Formula; Space group; Functional; Refractive index at 589 nm (along c); Refractive index at 589 nm (along b); Refractive index at 589 nm (perpendicular to the bc plane)
SrVF5; C2/c; r2SCAN+U shifted to the HSE06 gap; 1.43; 1.46; 1.49